Computed values

amorphous oxide of Ga and Zn in the atomic ratio 1:2, O atom (bonded to 1 Ga and 3 Zn; 3.74 Å from the defect) at interstitial H (charge -1; as a hydroxyl; nearest metals Zn at 2.2 Å, Zn at 2.4 Å, Zn at 2.5 Å, Zn at 2.6 Å and Zn at 2.7 Å) / r²SCAN (remark: not checked against measurements; a learned potential made the glass; metals trap two of the electrons, and in HSE06 such forms are almost never as stable as charge +1; includes a lasting rearrangement of the glass; without the cell's charged background, about 0.2 eV higher per unit of positive charge; with the core hole its sign may differ) / initial-state O 1s core-level binding energy shift relative to the O average in the defect-free film: -0.01 eV / defect-induced initial-state shift in the O 1s binding energy of the same atom: -0.32 eV
Ge-I, interstitial H (Hᵢ), at the measured lattice, charge 0, spin 1/2, about D3d symmetry, nucleus: Ge with 4 Ge at 2.43 to 2.45 Å, 3.71 Å from the atom with the most spin, mean of 6 alike / DD-PBE0 on HSE06 geometries (remark: this charge is never the stable one; probably depends on the cell's size; the isotropic part lacks core polarization) / isotropic ⁷³Ge hyperfine constant: -11.1 MHz / b(⁷³Ge) (hyperfine tensor with A∥ = a + 2b): 0.12 MHz
an O vacancy near the interface of amorphous Y2O3 on amorphous SiO2, 0.2 Å into the amorphous SiO2 from interface 1, at a site bonded to 2 Si + 1 Y / HSE06 (remark: one site in one model; this method missed its lab check) / Fermi-contact term A_iso for Si-29, atom of highest spin density, q = +1: -224.8 MHz
hydroxylated α-Al₂O₃(1-102) (4.1 nm⁻² terminal OH, 4.1 nm⁻² bridging OH), etch step HCl(g) → Cl (on 1 Al) + H (on 1 OH) (HCl splitting its H-Cl bond, starting over Al and O), 1.22 nm² cell / HSE06-D3(BJ)//r²SCAN+rVV10 (remark: not checked against measurements) / reaction energy from separated reactants to product: -1.71 eV / energy of the same dissociation from the separated reactants to its lowest product found, which may be bonded otherwise than in the equation: -1.84 eV
ZrN(100) + 4.8 O/nm² (adsorbed on the bare surface), reaction 1/2 O2(g) → O(surface), 0.84 nm² cell / RPBE//r²SCAN+rVV10 (remark: not checked against measurements; a rebuilt layer, which a real surface needn't reach) / average ΔE of reaction over the coverage range from zero to the present coverage: -3.74 eV / mean reaction energy between 2.4 nm⁻² and this coverage: -4.39 eV
monoclinic ZrO2 [P21/c], Nb on Zr's site, charge -1, spin 1, about C1 symmetry, nucleus: Nb with 7 O at 2.11 to 2.28 Å, part of the defect and with the most spin / PBEsol on HSE06 geometries / ∫(ρ↑ − ρ↓) dV over the atom's Voronoi cell: 1.244 electrons
4H-SiC, B–Mg complex (B_C–Mg_Si), on the hexagonal site of Si and the quasi-cubic site of C, net spin 1 μB at charge 0 and 0 μB at charge -1 / HSE06 (remark: one charge is never the lowest (negative U)) / ΔQ (0/-1): 0.77 amu^½ Å / maximum atomic displacement between charge states 0 and -1: 0.08 Å
BAs [F-43m], P_B substitutional defect at a 30° Shockley partial with B core, Burgers vector 1/6⟨112⟩, line along ⟨110⟩, glide plane (111), core structure: glide set, with its core atoms paired along the line, one defect per 13.5 Å of line / HSE06 on r²SCAN geometries (remark: the same calculation in r2SCAN missed its lab check in Si; includes the potential of a charged line, which depends on the cell) / binding energy to the dislocation (positive = attractive) at a Fermi level 0.12 eV above the VBM: 1.69 eV / binding energy to the dislocation (positive = attractive) at a Fermi level 1.16 eV above the VBM: 1.81 eV
single Sn_Si substitutional defect in the first atomic layer of C54-TiSi₂(131) with mixed Si/Ti termination, axes a < b < c / r²SCAN+rVV10 on rescaled rev-vdW-DF2 geometries (remark: the same calculation in rev-vdW-DF2 missed its lab check on pure metals) / substitution energy referenced to solid α-Sn and solid Si: -0.09 eV / energy of the impurity at this site relative to the same kind of site 4.6 Å deep (negative means more stable here): -1.44 eV
Al₂O₃ on (110) In₀.₅Ga₀.₅As, As atom (bonded to 2 Ga at 2.42 to 2.54 Å, 1 Al at 2.51 Å and 1 In at 2.62 Å; 1.5 Å from the defect's centre; 0.7 Å into the In0.5Ga0.5As from the interface) at an As dangling bond (backed by two Ga and one In) with added F (charge -2; 0.7 Å into the amorphous Al2O3 from the interface) in a stack / PBEsol ΔSCF on HSE06 geometries (remark: atoms' shifts narrowly missed their lab check; one small model of the interface; the alloy is an ordered stand-in; the passivant doesn't stay bonded at the defect; the defect has rebonded away from its first site) / defect-induced shift in the As 3d binding energy of the same atom: -1.01 eV / As 3d chemical shift due to initial-state effects, relative to the same atom in the defect-free system: -0.90 eV / As 3d chemical shift due to final-state effects, relative to the same atom in the defect-free system: -0.11 eV
H/Si(110) at a coverage of one H on every top-layer Si atom, etch step (*Si)(*SiH)2Si• + ClF3(g) → (*Si)(*SiH)2SiF + ClF2(g) (the dangling bond taking F from ClF3), 1.25 nm² cell / rev-vdW-DF2//r²SCAN+rVV10 (remark: not checked against measurements; other bonds change too) / reaction energy from separated reactants to adsorbed products: -5.88 eV
near-interfacial interstitial C in a stack of nitrided SiO₂ on the polar faces of 4H-SiC, 0.4 Å into the 4H-SiC from interface 1, the Si face, (0001), of 4H-SiC against nitrided SiO2, bonded to 4 Si at charge +2, bonded to 4 Si at charge -2 / r²SCAN (remark: one site in one model; the defect moves or rebonds away from this site; the same calculation in HSE06 missed its lab check) / defect level (+1/0) above EV of 4H-SiC: 0.96 eV / defect level (0/-1) above EV of 4H-SiC: 1.75 eV / defect level (-1/-2) above EV of 4H-SiC: 2.37 eV